DFT results

Formula & Space group & Functional & Remark & Energy above the convex hull of competing phases [meV atom⁻¹] \\
\hline
Sr₃PtP₄ & Immm & r2SCAN meta-GGA & with spin-orbit coupling & 51 \\
BiWO₄ & Cmcm & r²SCAN+rVV10 & with spin-orbit coupling & 51 \\